{"compound": "Ti3ReO8", "space_group": "P2/m", "method": "r2SCAN", "net spin moment [μ_B/atom]": 0.00}
{"compound": "In2PS", "space_group": "I4_1/amd", "method": "r2SCAN", "net spin moment [μ_B/atom]": 0.00}
{"compound": "TiNb3Te3I5", "space_group": "R3m", "method": "r²SCAN+rVV10", "net spin moment [μ_B/atom]": 0.17}
{"compound": "cobalt(II) pyrovanadate", "space_group": "P2_1/c", "method": "r²SCAN+U", "net spin moment [μ_B/atom]": 0.00}
{"compound": "V2MnFe5", "space_group": "P4/mmm", "method": "r2SCAN", "net spin moment [μ_B/atom]": 1.33}
{"compound": "Y5As4Se", "space_group": "I4/m", "method": "r2SCAN", "net spin moment [μ_B/atom]": 0.00}
{"compound": "HfMoN", "space_group": "P4/nmm", "method": "r2SCAN", "net spin moment [μ_B/atom]": 0.00}
{"compound": "Ni3O4", "space_group": "Cmmm", "method": "r²SCAN+U", "net spin moment [μ_B/atom]": 0.00}
{"compound": "Zn3Ru8Te19", "space_group": "Pmn2_1", "method": "r2SCAN", "net spin moment [μ_B/atom]": 0.00}
{"compound": "B2 YMg", "space_group": "Pm-3m", "method": "r²SCAN+rVV10", "net spin moment [μ_B/atom]": 0.00}
{"compound": "Tl4PbBi3", "space_group": "I4/mcm", "method": "r2SCAN", "net spin moment [μ_B/atom]": 0.00}
{"compound": "SrCaTa2Nb2O12", "space_group": "P2/c", "method": "r²SCANh", "net spin moment [μ_B/atom]": 0.00}